Zr2TaSi2 [P4/mbm]; r2SCAN; cell volume per atom: 17.6 Å^3/atom
Cs2Ni3PdF12 [R-3m, no. 166]; r2SCAN+U; theoretical direct band gap: 0.80 eV